DFT results

Rh (Fm-3m, no. 225), migration of the oxygen interstitial, at the highest-energy saddle point for 3D diffusion, O coordinated by 3 Rh by r²SCAN (remark: rough, from a coarse k-mesh) → relaxation volume 12.9 Å³